Simulation summary

When As3Se2SCl3 (space group R3, rhombohedral) is calculated with PBEsol+D3, the effective mass of electrons is 0.32 m0.
We ran TM on Al3InGe4O14 (space group R-3m, rhombohedral) and found that its effective mass of electrons is 0.26 m0.
When Al4Ga3B3P8As2 (space group Cm) is calculated with r2SCAN, the effective mass of electrons is 0.37 m0.
We ran PBEsol on Cu4Si2SeS5 (space group Cm, monoclinic) and found that its effective mass of electrons is 0.48 m0.
We ran HSE06+D3 on a sheet of TeS2 (space group C2) (4 layers) and found that its effective mass of electrons is 0.88 m0.
We ran TPSS on RbKCaH4 (space group I4mm, tetragonal) (remark: doubtful) and found that its effective mass of electrons is 0.84 m0.
We ran PBEsol on Sr3SeS2 (space group P-3m1, trigonal) (remark: doubtful: it relaxed to a cell whose proportions differ from the given one's by over 8%) and found that its effective mass of electrons is 0.39 m0.
We ran r2SCAN on Pb2Sn2SeTe3 (space group C2/m) (remark: doubtful) and found that its effective mass of electrons is 0.13 m0.
We ran LDA on BeS (space group P-3m1, trigonal) and found that its effective mass of electrons is 0.51 m0.
We ran TASK on ZrPbO4 (space group I4_1md, tetragonal) and found that its effective mass of electrons is 0.33 m0.
When Al2S2Te (space group C2/m, monoclinic) is calculated with r2SCAN+D3(BJ), the effective mass of electrons is 0.61 m0.
We ran PBEsol on ordered In0.2Ga0.8P (space group R3m, rhombohedral) and found that its effective mass of electrons is 0.13 m0.
When a two-dimensional (2D) nanosheet of BiSbTe3 (space group Pmn2_1, orthorhombic) (2L) is calculated with r2SCAN+D4, the effective mass of electrons is 0.15 m0.
When ordered Mg0.5Cd0.5Te (space group Cm, monoclinic) is calculated with r2SCAN, the effective mass of electrons is 0.16 m0.
We ran PBEsol on RbLiH2BrCl3 (space group P1, triclinic) and found that its effective mass of electrons is 0.44 m0.
When Sc2InAl2N5 (space group Imm2, orthorhombic) is calculated with r2SCAN+D3(BJ)-ATM, the effective mass of electrons is 0.46 m0.
We ran r2SCAN+D3(BJ) on Pb2TiRuO6 (space group Pm) (remark: doubtful: the gap is so narrow that the bands may be inverted) and found that its effective mass of electrons is 2.08 m0.
When a sheet of Hf2ZrSnS8 (space group C2/m) (3 layers) is calculated with BEEF-vdW, the effective mass of electrons is 0.39 m0.
We ran PBEsol on Sc4TeSe5 (space group C2) (remark: doubtful) and found that its effective mass of electrons is 1.15 m0.
We ran MGGAC on B3PN2 (space group Cmcm, orthorhombic) and found that its effective mass of electrons is 0.68 m0.
We ran HSEsol on MgCu2Se2 (space group R-3m, rhombohedral) and found that its effective mass of electrons is 0.11 m0.
We ran r2SCAN on AgGaSTe (space group I2_12_12_1, orthorhombic) and found that its effective mass of electrons is 0.13 m0.
When InGa3Se4Te4 (space group P1, triclinic) is calculated with r2SCAN, the effective mass of electrons is 0.25 m0.
We ran PBEsol on KLiSeO4 (space group Imm2, orthorhombic) and found that its effective mass of electrons is 0.67 m0.